Calculated properties

monoclinic ZnSiO3(100) slab [C2/m, #12], film thickness 19.9 Å by PBE → VBM depth below vacuum 6.43 eV
hexagonal ordered AlSe0.5S0.5 [P-6m2, #187], point defect Vac_Al^{0} (next to 1 Al and 3 S), biaxially strained by +1.5% in the (0001) plane (ordered-cell indices), supercell of 32 atoms, chemical potentials of the pure elements by PET-OMat-S+D3(BJ) (machine-learned potential) → formation energy 2.45 eV
rhombohedral BiScO3 [R3c, #161], point defect La_Sc, substitution level 1/6 by HSE06 → computed largest energy gap near the Fermi level 3.830 eV, computed HOMO-LUMO energy gap ΔEHL 3.830 eV
trigonal ordered Ga0.75Al0.25N [P3m1, #156], point defect Vac_N^{0} (site 3 of 4), cell size N_atoms = 32 by PBE (remark: doubtful) → total magnetization of the cell 0.496 μB, maximum local spin moment 0.038 μB
orthorhombic CaI2(001) slab [Pnnm, #58], film thickness 11.4 Å by PBEsol → VBM depth below vacuum 5.95 eV
CoNi3Si8 [Cmmm], Au substituting for Ni (site 1 of 2), 1 in 6 by PBE → length of lattice vector a 7.801 angstrom, lattice constant b 10.91 angstrom, cell length c 3.888 angstrom, average nearest-neighbor distance at the 8-coordinate dopant site 2.526 angstrom, lattice volume change on a per-atom basis 4.568 %
orthorhombic B3SbAs2(010) slab [Imm2, #44], film thickness 15.7 Å by HSEsol → computed lowest direct band-gap energy E_dir 1.784 eV
rhombohedral InBiAsSb [R3m, #160] by PBEsol → length of lattice vector a 4.122 angstrom, cell length c 21.92 angstrom
diamond cubic Sn(110) slab, d_slab = 9.4 Å, hydrogen termination by WC → EA 4.02 eV
ordered Zr0.5Ti0.5Si, (100) film, slab thickness of about 7 Å, indexed in the ordered cell, Ti atoms nearest the surface replaced with Ta by PBEsol → average nearest-neighbor distance 2.497 angstrom, thickness between the outermost atoms 5.803 angstrom, distance from a substituent to the closest unsubstituted atom of the slab 2.484 angstrom
tetragonal HfSrO3(100) slab [I4/mcm, #140], film thickness 11.4 Å by vdW-DF-C09 → EA 1.91 eV
θ-TaN by PBE → near-Fermi-level density of states (DOS, window half-width ≈ 0.4 eV) 0.054 states/eV per atom